HSE06 hybrid DFT gives SnPb4Se2Te3 (space group C2/m) a calculated widest gap near the Fermi level of 0.753 eV and a calculated gap between filled and empty levels of 0.753 eV.
PET-OMat-S (machine-learned potential) predicts that a (010)-oriented surface of ordered Hf0.2Ti0.8N (space group Immm) (8.6 Å thick film) has a surface energy of 1.11 J/m2.
rev-vdW-DF2 gives InSiTe3 (space group P-31m) a calculated band gap of 0.20 eV.
SOGGA gives a zinc substitutional on gallium (Zn_Ga) (site 1 of 2) in Ga2MnS3Te (space group P1) (1 in every 10 substituted) (remark: doubtful: it includes the strain energy of another functional's geometry) a substitution energy of 0.70 eV.
HISS+SOC gives a (0001)-oriented surface of Mo3CsS3 (space group P63/m) (8.8 Å thick film) (remark: doubtful: it includes the strain energy of another functional's geometry) a surface energy of 0.91 J/m2.
HISS predicts that a (100)-oriented surface of NbTaHf (space group I4mm) (8.4 Å thick film) has a work function of 3.29 eV.
PET-OMat-S (machine-learned potential) predicts that GaGe2Sb (space group I-42d) has a bulk modulus of 45 GPa.
HSE06 hybrid DFT predicts that a (11-20)-oriented surface of InSbTe2 (space group R3m) (4.3 Å thick film) has an electron affinity of 3.49 eV.
HSE06 hybrid DFT predicts that Cs2KNaAu2As2 (space group Pm) has a formation energy of -0.50 eV/atom.
HISS gives a germanium substitutional on indium (Ge_In) in In2Cu9Ti (space group R-3m) (1 in every 8 substituted) a density of states within about 0.4 eV of the Fermi level of 0.342 states/eV per atom.
r2SCAN meta-GGA predicts that the (110) surface of PbSe2 (space group Pa-3) (7.6 Å film) has a work function of 4.81 eV.
HISS gives a (001)-oriented surface of Ni5Ru (space group Pmmn) (10.0 Å thick film) a density of states within about 0.2 eV of the Fermi level of 0.248 states/eV per atom, a spin polarisation near the Fermi level of -17.25 % and a largest spin moment on one atom of 2.242 μB.
PBEsol+D3(BJ) gives H substituting for O in alpha-AgGaO2 (space group R-3m) (1 in 14) (remark: doubtful: it includes the strain energy of another functional's geometry) a substitution energy of 3.98 eV.
r2SCAN meta-GGA gives a (110)-oriented surface of CdBa (space group Pm-3m) (5.9 Å thick film) a surface energy of 0.46 J/m2.
HSE06 hybrid DFT predicts that Ag2Ca2SeTeF2 (space group P4mm) has a volume of 19.8 Å³/atom.
r2SCAN meta-GGA predicts that a gallium substitutional on silicon (Ga_Si) (site 1 of 3) in Co6TiSi6 (space group P-31m) (1 in every 18 substituted) (remark: doubtful: it includes the strain energy of another functional's geometry) has a substitution energy of 0.89 eV.
DFT (PBEsol) gives a silver substitutional on nickel (Ag_Ni) in Ni6Pd2PtCa3 (space group C2/m) (1 in every 18 substituted) (remark: doubtful: it relaxed to a cell whose proportions differ from the given one's by over 8%) a density of states within about 0.4 eV of the Fermi level of 0.943 states/eV per atom, a spin polarisation near the Fermi level of -19.03 %, a net spin moment of the cell of 4.868 μB and a largest spin moment on one atom of 0.328 μB.
r2SCAN meta-GGA predicts that Bi substituting for Te (next to 1 Ag and 2 In) in AgIn4AlTe8 (space group P-42m) (1 in 16) (remark: doubtful) has a net spin moment of the cell of 0.333 μB and a largest spin moment on one atom of 0.112 μB.
vdW-DF-cx predicts that Ga2MoTi2 (space group P4/mbm) has a density of states within about 0.2 eV of the Fermi level of 0.662 states/eV per atom.
SevenNet-l3i5 (machine-learned potential) predicts that a scandium substitutional on titanium (Sc_Ti) in AlPtCoTi (space group R3m) (1 in every 8 substituted) has a substitution energy of -0.17 eV.
DFT (PBEsol) predicts that a (11-20)-oriented surface of Ni3CaSr (space group P3m1) (8.0 Å thick film) has a surface energy of 1.10 J/m2.
PET-OMat-S (machine-learned potential) gives a neutral indium vacancy (V_In) (site 1 of 4) in In8Cu4Ca (space group C2/m) (26-atom supercell, elemental reference states) a formation energy of 0.37 eV.
r2SCAN meta-GGA predicts that a niobium substitutional on zirconium (Nb_Zr) (site 2 of 3) in Al2W3Zr3C4 (space group P3m1) (1 in every 12 substituted) has a density of states within about 0.4 eV of the Fermi level of 0.395 states/eV per atom.
TPSS predicts that the (001) surface of α-cristobalite BeF2 (space group P41212) (8.3 Å film) has a calculated smallest direct gap of 7.391 eV.